DFT results

With Boltzmann equation in the hybrid HSE06, we obtain for Sr2GeO4 (space group P-3m1) a share of the lattice thermal conductivity that is tunnelling between modes in HSE06 at 300 K of 15.83 %, a ratio of the best direction's lattice thermal conductivity to the worst's at 300 K by the Boltzmann equation in HSE06 of 2.18, a lattice thermal conductivity in its worst direction at 300 K by the Boltzmann equation in HSE06 of 1.39 W/(m K), a mean width of the phonons, as a share of their frequency, in HSE06 at 300 K of 3.6 % and a mean lattice thermal conductivity at 300 K by the Boltzmann equation in HSE06 of 1.93 W/(m K). Calculations on Zr5Sn3B (space group P63/mcm) with r²SCAN, for the best-conducting or the mean polarisation (remark: above a zero of ε1 at 1.05 eV that is too damped to count) yield an energy of the lowest plasmon for the best-conducting or the mean polarisation of 17.03 eV.